formula, space group, case, measured, functional, remark, result
Al₂Au₅Ca₂, "P4/mmm, #123", -0.5% biaxial strain parallel to (100), -, BLYP, doubtful, density of states within about 0.2 eV of the Fermi energy 0.478 states/eV per atom
ordered Cd₀.₅Zn₀.₅Te, "Amm2, #38", -, -, PBEsol, -, density of states within about 0.2 eV of the Fermi energy 0.282 states/eV per atom; mean carrier speed at the Fermi energy 6.014 10⁵ m/s
Fe₅BPb₂, "I4/mcm, #140", -, -, PBEsol, doubtful: it relaxed to a cell whose proportions differ from the given one's by over 8%, volume 14.0 Å3/atom
tungsten carbide, "P2₁3, #198", -, "WC (hexagonal, P-6m2): formation enthalpy -38.1 kJ/mol (298 K, error above 10%)", r2SCAN, -, E_form 0.77 eV atom⁻¹
VSc₂AsO₈, "I-4, #82", uniaxial [001] strain of -1%, -, TASK, -, calculated lowest direct band-gap energy E_dir 3.439 eV
Sr2HfTiO6, I4/m, +1.5% shear strain between [001] and [110], -, HSE06, doubtful, harmonic average of the effective mass of holes over crystal directions 1.644 m₀
SnAl₄SiTe₂, "I-4, #82", -1% biaxial strain parallel to (001), -, HSE06, -, (001) out-of-plane strain 0.910 %
Al₂Ta₅C₃, "R-3m, #166", -, -, SevenNet-l3i5 (machine-learned potential), -, softest optical mode frequency at q = 0 (negative if unstable) 39.52 cm⁻¹
Ni₃Co₃W₂, "R32, #155", -, -, EAM (force field), -, volume 12.6 Å3/atom
InMnRh₂, "P4/mmm, #123", -, -, PBEsol, -, magnetization M 1.07 Bohr magnetons per atom
Au4Pt3, Imm2, -, -, r2SCAN, -, density of states within about 0.2 eV of the Fermi energy 0.682 states/eV per atom
CdV₅C₂, "Immm, #71", -, -, r2SCAN, -, E_form -0.30 eV atom⁻¹